Calculated properties

MgCd4S3Se2 [P1], neutral Se vacancy (next to 2 Cd and 2 Mg), 30-atom cell, from the pure elements | r2SCAN+D3(BJ) (remark: doubtful: it includes the strain energy of another functional's geometry) | energy of formation: 3.7 eV